Calculated properties

At the PBEsol level, tetragonal CHfNW [P4/mmm] shows a heat of formation of -0.65 eV atom⁻¹. At the GFN1-xTB (tight binding) level, trigonal ordered WS₁.₅Se₀.₅ [P-3m1] (P-3m1 site ordering, fraction of unlike pairs = 20%) shows an atomic volume of 17.4 Å³ per atom. At the PBEsol level, hexagonal Au₄Cd₆Rb [P-6m2] shows a DOS within ~0.4 eV of EF of 0.357 states/eV per atom. At the SevenNet-l3i5 (machine-learned potential) level, monoclinic Ge₃S₃Sb₂Te₃ [Cm] (-0.75% isotropic strain within the (100) plane) shows an atomic volume of 28.4 Å³ per atom. According to PBE+D3(BJ), hexagonal AlAsBN [P-6m2] (+0.5% isotropic strain within the (0001) plane) has an atomic volume of 15.3 Å³ per atom. At the r2SCAN level, tetragonal O₆Pb₂SbSc [P4/mmm] (P = 8 GPa) shows a theoretical minimum direct band gap of 2.711 eV. According to PBE, rhombohedral ordered VS₁.₇₅Se₀.₂₅ [R3m] has a heat of formation of -0.78 eV atom⁻¹. At the PBEsol level, GeSi3 [P3m1] (+2.4% biaxial strain in the (0001) plane, other dimensions held) (remark: doubtful: the gap is so narrow that the bands may be inverted) shows an orientationally averaged effective hole mass (harmonic average) of 0.173 m_e.